Within r2SCAN with spin–orbit coupling, electron transport in argyrodite Li6O(PO4)Cl is found to have a Seebeck coefficient at 900 K (doping 1e+18 per cm³) of -568 μV/K, a Seebeck coefficient at 900 K (doping 1e+19 per cm³) of -370 μV/K and a Seebeck coefficient at 900 K (doping 1e+20 per cm³) of -184 μV/K.
Holes in Ca2LaTaN4 (Pmn21, #31) was studied in HSE06 with spin–orbit coupling, where its Seebeck coefficient at 900 K (doping 1e+18 per cm³) equals 779 μV/K, its Seebeck coefficient at 900 K (doping 1e+19 per cm³) equals 580 μV/K, its Seebeck coefficient at 900 K (doping 1e+20 per cm³) equals 383 μV/K and its Seebeck coefficient at 900 K (doping 1e+21 per cm³) equals 194 μV/K.